DFT results

- Rh3NiAl6 (space group P3m1, No. 156): r2SCAN meta-GGA density of electronic states g(E) within roughly 0.4 eV on either side of the Fermi level 0.449 states/eV per atom
- W2IrRh3Al2 (space group I4mm, No. 107): DFT-LDA density of electronic states g(E) within roughly 0.4 eV on either side of the Fermi level 0.347 states/eV per atom, E_mix (ref. WRh2Al and WIr2Al, both P4/mmm) -4.362 meV atom⁻¹
- KInBr3 (space group P-3, No. 147), Tl_In (site 2 of 2), 1 in every 8 substituted: OFR2 (remark: doubtful: it includes the strain energy of another functional's geometry) ΔE_sub 0.8 eV
- Si(010) surface (space group P2_1/m, No. 11), film thickness: 5.8 Å, termination: H: DFT (PBEsol) calculated minimum direct band gap 2.279 eV [expt.: bulk Si (Fd-3m): smallest direct gap = 3.4 eV (300 K)]
- NbWIr6 (space group P-6m2), neutral H interstitial, 24-atom cell: SG4 density of electronic states g(E) within roughly 0.4 eV on either side of the Fermi level 0.465 states/eV per atom
- TiNb2(001) surface (space group I4/mmm, No. 139), 9.6 Å thick: HSE06 hybrid DFT calculated band gap 0.0 eV
- Sr4BiTe2Br(100) surface (space group I4/mmm, No. 139), 13.2 Å thick: r2SCAN meta-GGA E_vac − E_VBM 3.8 eV
- YRu4P2 (space group P4_2/mnm, No. 136), Cu_Ru, 1 in every 16 substituted: r2SCAN meta-GGA density of electronic states g(E) within roughly 0.4 eV on either side of the Fermi level 0.713 states/eV per atom